Task: estimate the PBEsol result for intermetallic Ni3Ga4 (space group C2/m) (shear strain of +4.5% between the [010] and [100] directions).
Answer: mean distance to the nearest neighbour 2.385 Å, shortest distance from Ga to its first shell of neighbours 2.371 Å and longest distance from Ga to its first shell of neighbours 2.526 Å